DFT results

PBEsol + transition-state theory with r2SCAN vibrations predicts that Ir vacancy in IrAl [Pm-3m] (remark: the same calculation in r2SCAN missed its lab check on diffusion in compounds) has a log10 of the defect diffusion coefficient in cm²/s at 300 °C of -40.4.